Simulation summary

## monoclinic MgZr4(PO4)6 (Pc, #7)
DFT-r2SCAN results
computed minimum vertical gap between the valence and conduction bands: 5.18 eV